First-principles data

monoclinic CaSn(PO4)2 in C2/m
functional: r²SCAN
bulk modulus K: 78 GPa

Li2Ti4O9 in P-3c1
functional: r²SCAN
shear modulus: 48 GPa
elastic modulus: 125 GPa